formula & case & theory & remark & result \\
\hline
wet-etch reaction in which aqueous F⁻ breaks the Si-Si bond of silicon modeled as a SiH2(OH)-SiF3 cluster & 3 additional explicit H₂O, etchant at 1 mol L⁻¹, associative reaction path & PBE0-D3(BJ)/SMD//B3LYP-D4 & this method missed its lab check & overall free-energy barrier ΔG‡ (25 °C, largest climb from the reactants or any earlier minimum) 36.2 kJ/mol; log10 of the reaction rate per bond in 1/s from the Eyring equation at 25 °C with 1 M etchant 6.4 \\
hydrolysis of the Zr–N bond by liquid water in the Zr(OH)3-NHZr(OH)3 cluster model of an oxidized zirconium nitride surface & +3 explicit H2O, pure H2O, hydrolysis & LC-ωPBE-D3(BJ)/SMD//B3LYP-D4 & this method missed its lab check; rough, as its top isn't a saddle; the metal has fewer neighbors than in many solids, so may react far more easily than its film; the metal may hold too few waters; ωB97M-V's barriers on metals are below measured ones; forms with a further bridge, which can be much lower, were left out & overall free-energy barrier ΔG‡ (25 °C, largest climb from the reactants or any earlier minimum) 43.9 kJ/mol; base-10 logarithm of the per-bond Eyring rate (s⁻¹) in neat water at 25 °C 5.1 \\